Simulation summary

B2 TiRu in Pm-3m / GGA-PBE / electronic density of states near the Fermi level (within about 0.2 eV) 0.254 states/eV per atom / average band velocity magnitude at E<sub>F</sub> 7.335 10⁵ m/s